DFT results

* ordered In₂S₂.₅Se₀.₅ (space group C2), [100] axis strained by +1%, remaining dimensions unchanged: HSE06@PBE (remark: doubtful: the step to a band edge, which was taken from another method's bands, may not hold here) calculated minimum direct band gap 1.315 eV
* TaAgS₃ (space group R3c): DFT-LDA calculated minimum direct band gap 0.844 eV
* InAlPAs (space group Pmm2), +1.5% biaxial strain in the (001) plane: DFT (PBE) calculated minimum direct band gap 0.868 eV
* Sr₆CN₂S (space group P4/mmm): r2SCAN0 calculated minimum direct band gap 1.406 eV